Simulation summary

SnAl2GaIrSc3Ge (Ima2, orthorhombic) by HSE06 hybrid DFT → formation energy -0.89 eV per atom